compound	space group	theory	remark	energy of formation [eV/atom]
Au₂Mg	I4/mmm, #139	PBEsol+D3(BJ)	-	-0.49
MoC₂	P6₂22, #180	PET-MAD-S 1.6 (machine-learned potential)	-	1.23
Pt₂CoIrSi₄	Pm, #6	AM05	doubtful: it includes the strain energy of another functional's geometry	-0.73
FeCo3	P4/mmm	PET-OMat-S (machine-learned potential)	-	0.02
Rb2AuAlF6	Fm-3m	TPSS	-	-2.58
BaSb₂	Pa-3, #205	PET-OMat-S (machine-learned potential)	-	-0.24
Hf₂CS₂	I4/mmm, #139	LDA	-	-0.89
Si₆Ge₅C	Cm, #8	SevenNet-0 (machine-learned potential)	-	0.11